Simulation summary

1. (0001)-oriented β-Si<sub>3</sub>N<sub>4</sub> with 6.0 NH<sub>2</sub> and 6.0 NH surface species per nm², band of the antisymmetric N-H stretch of weakly hydrogen-bonded NH2 bonded to Si (one mode per cell) at the reacting site after the step N-H* + SiMe2(NMe2)2 → N-SiMe(NMe2)2* + CH4, 1.5 nm² per periodic cell: r²SCAN+rVV10 (remark: the product may have lower forms) mean bond distance of the stretching bonds 1.012 angstrom, Cartesian force constant of the bonded pair projected onto the bond axis 41.6 eV/Å², d(H···N) 2.25 angstrom
2. H-passivated Si(100)-2×1 surface made up of H–Si–Si–H dimers, band of the symmetric Si-O stretch of O bonded to C and Si (mixed with the Si-C stretch of CH2 bonded to C and Si; one mode per cell) at the reacting site after the step Si-H* + Si(nPr)(OMe)3 → Si-Si(nPr)(OMe)2* + MeOH, 1.2 nm² per periodic cell: r²SCAN+rVV10 (remark: the product may have lower forms) mean bond distance of the stretching bonds 1.645 angstrom, Cartesian force constant of the bonded pair projected onto the bond axis 23.6 eV/Å², assigned motion's contribution to the vibrational band 39 %
3. hydroxylated MgO(111), with 13.1 bridging OH per nm², band of the antisymmetric Mo-O stretch of O bonded to Mo (one mode per cell) at the reacting site after the step O-H* + MoO2Cl2 → O-MoO2Cl* + HCl, 0.9 nm² per periodic cell: rev-vdW-DF2 (remark: the product may have lower forms) mean bond distance of the stretching bonds 1.717 angstrom
4. AlN(10-10), with one NH2 on each top Al and one H on each top N, band of the Al-N stretch of NH bonded to Al and Hf (mixed with the motion of the slab's own bonds; one mode per cell) at the reacting site after the step N-H* + Hf(NMe2)4 → N-Hf(NMe2)3* + HNMe2, 0.9 nm² cell: PBEsol (remark: the product may have lower forms) mean bond distance of the stretching bonds 1.825 angstrom
5. dried a-SiO<sub>2</sub> surface (strained, exposed Si, 1.4 free OH nm⁻²), band of the antisymmetric Si-O stretch of O bonded to two Si (one mode per cell) at the reacting site after the step O-H* + SiMe3(NMe2) → O-SiMe3* + HNMe2, 1.5 nm² per periodic cell: rev-vdW-DF2 (remark: one small patch, and a learned potential made the glass; the product may have lower forms) mean bond distance of the stretching bonds 1.628 angstrom
6. hydroxylated monoclinic HfO<sub>2</sub>(-111) with terminal and bridging OH densities of 2.3 and 2.3 nm⁻² respectively, band of the N-H stretch of NH bonded to C and Hf (one mode per cell) at the reacting site after the step OH* + aniline → NHPh* + H2O, 1.3 nm² per periodic cell: r²SCAN+rVV10 (remark: the product may have lower forms) mean bond distance of the stretching bonds 1.015 angstrom, Cartesian force constant of the bonded pair projected onto the bond axis 40.6 eV/Å²
7. bare Mo(110), band of the symmetric Mo-F stretch of F bonded to three Mo (one mode per cell) at the reacting site before the step F* + H* → HF (earlier: HF dissociates at a bond to H), 1.1 nm² cell: rev-vdW-DF2 mean bond distance of the stretching bonds 2.227 angstrom
8. fluorinated anatase TiO2(001), with 4.7 terminal F per nm², band of the Ti-F stretch of F bonded to Ti (6 modes per cell), 1.3 nm² per periodic cell: rev-vdW-DF2 (remark: the real surface's full reconstruction is left out) mean bond distance of the stretching bonds 1.752 angstrom
9. bare Ru(0001), band of the B-F stretch of F bonded to B and Ru (one mode per cell) at the reacting site before the step F* + BF2* → BF3 (earlier: BF3 dissociates at its bond to F), 1.0 nm² cell: r²SCAN+rVV10 mean bond distance of the stretching bonds 1.381 angstrom, Cartesian force constant of the bonded pair projected onto the bond axis 21.1 eV/Å², assigned motion's contribution to the vibrational band 75 %
10. NH<sub>2</sub>/NH<sub>3</sub>-terminated GaN(0001) (3:1 ratio, all surface Ga atoms capped), band of the N-H stretch of hydrogen-bonded NH3 bonded to Ga (the 2nd highest in wavenumber of 3 such; 3 modes per cell), 1.0 nm² per periodic cell: PBEsol (remark: the slab has an unscreened polarization field) mean bond distance of the stretching bonds 1.053 angstrom
11. clean α-Al<sub>2</sub>O<sub>3</sub>(0001) surface, band of the antisymmetric Al-O stretch of O bonded to three Al and Hf (mixed with the skeletal bend at Al bonded to six O; one mode per cell) at the reacting site after the step HfCl4 → HfCl3* + Cl*, 1.4 nm² per periodic cell: PBEsol (remark: the product may have lower forms) mean bond distance of the stretching bonds 1.794 angstrom
12. fluorinated wurtzite ZnO(10-10), with 11.9 F per nm², band of the antisymmetric Zn-F stretch of F bonded to two Zn (mixed with the skeletal bend at Zn bonded to two F and two O; skeletal bend at Zn bonded to four F and O; the higher in wavenumber of 2 such; 8 modes per cell), 1.3 nm² per periodic cell: rev-vdW-DF2 mean bond distance of the stretching bonds 1.946 angstrom
13. (2×1)-reconstructed Ge(100) surface with each dimer capped by one OH and one H and all OH on the same side of the row, band of the antisymmetric C-H stretch of CH3 bonded to N (the highest in wavenumber of 3 such; one mode per cell) at the reacting site after the step O-H* + Hf(NEtMe)4 → O-Hf(NEtMe)3* + HNEtMe, 1.3 nm² per periodic cell: rev-vdW-DF2 (remark: the product may have lower forms) mean bond distance of the stretching bonds 1.101 angstrom
14. Si0.5Ge0.5(100)-(2×1), with one H on each dimer atom, band of the Si-Si stretch of Si bonded to three C and Si (mixed with the motion of the slab's own bonds; one mode per cell) at the reacting site after the step Si-H* + SiMe3(NMe2) → Si-SiMe3* + HNMe2, 1.2 nm² cell: PBEsol (remark: one random arrangement of the alloy; the product may have lower forms) mean bond distance of the stretching bonds 2.376 angstrom